According to r²SCAN, MgRu₂Ta (Fm3̄m) has a modulus of elasticity in shear of 96 GPa and a modulus of elasticity of 251 GPa.
At the HSE level, La2ReO5 (I4/m) shows a min[E_CB2(k) − E_CB1(k)] for k near the CBM (HSE06, up to 5 eV) of 0.17 eV.
At the r²SCAN level, the (001) surface of BaCa2Si3O9 (P-1) shows a VBM depth below vacuum of 5.87 eV.
At the r²SCAN level, AsCd (Pbca) shows a magnetization M of 0.00 μB/atom.
According to r²SCAN, BHf₅Sn₃ (P6₃/mcm) has a mass per unit volume of 11.80 g/cm³, a formation energy with respect to competing phases of -50 meV atom⁻¹, a cohesive energy of 5.90 eV/atom and a DOS at the Fermi level of 0.50 per eV per atom.
At the r²SCAN level, CHf₆N₂ (C2/m) shows a modulus of elasticity in shear of 93 GPa and a modulus of elasticity of 238 GPa.
At the r²SCAN level, Ge₇Na₂Rh₁₂ (P6̄) shows an incompressibility of 166 GPa.
According to r²SCAN, Cu₂HgS₄Si (Pmn2₁) (remark: no self-trapped carrier was found) has a self-trapping energy for holes of 0.00 eV.